{"formula": "In2AlGa3As4Sb2", "sg": "#1", "xc": "r2SCAN", "harmonic mean of the directional hole effective masses [m_0]": 0.094, "G_VRH [GPa]": 35.85, "Young's modulus (Voigt–Reuss–Hill average) [GPa]": 89.93, "energy of mixing ΔE_mix (reference states: InAl2As2Sb and InGa2As2Sb, both in space group Cm) [meV per atom]": -2.285, "Voigt-Reuss-Hill Poisson ratio ν_VRH": 0.254, "estimated Vickers hardness (empirical correlation) [GPa]": 5.414}
{"formula": "(010) LiPrO2 surface", "sg": "#14", "case": "6.0 Å thick film", "xc": "MACE-MPA-0 (machine-learned potential)", "surface formation energy [J m-2]": 0.99}
{"formula": "(010) InAl4As3Sb2 surface", "sg": "#8", "case": "6.3 Å thick film", "xc": "HSE12", "calculated minimum direct energy gap [eV]": 1.208}
{"formula": "(110) Ag7Al3 surface", "sg": "#25", "case": "9.4 Å thick film", "xc": "LDA", "remark": "doubtful: it includes the strain energy of another functional's geometry", "surface formation energy [J m-2]": 1.14}
{"formula": "ScNb2Si2", "sg": "P4/mbm", "xc": "PBEsol", "elastic modulus C33 [GPa]": 293.2, "elastic modulus C44 [GPa]": 134.9, "Voigt-Reuss-Hill Poisson ratio ν_VRH": 0.209, "polycrystalline longitudinal sound velocity [km s⁻¹]": 7.458, "polycrystalline transverse sound velocity [km s⁻¹]": 4.523, "elastic-constant Debye temperature TD [K]": 589.1}
{"formula": "Ti2ZnAl3", "sg": "#65", "xc": "PET-MAD-S 1.6 (machine-learned potential)", "formation energy per atom [eV atom⁻¹]": -0.44}
{"formula": "Mg3CdZn4S8", "sg": "P3m1", "case": "neutral Cd-on-Zn antisite (site 4 of 4), 64-atom cell", "xc": "LDA", "calculated largest spacing between adjacent energy levels near the Fermi level [eV]": 1.473, "calculated energy gap between occupied and unoccupied states [eV]": 1.473}
{"formula": "(100) CaRhIrSn2 surface", "sg": "#129", "case": "6.6 Å thick film", "xc": "PBEsol", "surface formation energy [J m-2]": 1.15}
{"formula": "orthorhombic LaGaO3", "case": "Cu_Ga, 1 of 8 replaced", "xc": "HSE06", "a [Å]": 5.504, "cell length b [Å]": 7.772, "unit-cell edge length c [Å]": 5.504, "mean dopant–neighbour distance over the 6 closest atoms [Å]": 1.984, "relative variation of the volume per atom [%]": -0.165}
{"formula": "SrCaGe", "sg": "P4/nmm", "case": "(100) surface, 17.1 Å film", "xc": "TASK", "IP [eV]": 2.47}
{"formula": "(10-10) K2HF surface", "sg": "#166", "case": "6.7 Å thick film", "xc": "HSE06", "surface formation energy [J m-2]": 0.44}
{"formula": "(11-20) La2Ni3Ge surface", "sg": "#187", "case": "8.2 Å thick film", "xc": "PET-OMat-S (machine-learned potential)", "surface formation energy [J m-2]": 1.20}
{"formula": "MgRh4Zn3", "sg": "R-3m", "xc": "PBEsol", "lowest zone-center optical phonon frequency (negative if imaginary) [1/cm]": 104.2}
{"formula": "L12 TiRh3", "case": "Mn_Ti, 1 of 8 replaced", "xc": "PBEsol", "DOS within ~0.4 eV of EF [states/eV per atom]": 0.887, "spin polarisation near the Fermi level [%]": 6.29, "net spin magnetisation per cell [μ_B]": 1.424, "maximum local spin moment [μ_B]": 2.593}
{"formula": "ScCu9In2", "sg": "#12", "case": "neutral H_i, 36-site supercell", "xc": "PBEsol", "DOS within ~0.4 eV of EF [states/eV per atom]": 0.444}
{"formula": "(11-20) V4InC2As surface", "sg": "#187", "case": "7.6 Å thick film", "xc": "HSE06", "DOS within ~0.2 eV of EF [states/eV per atom]": 0.444}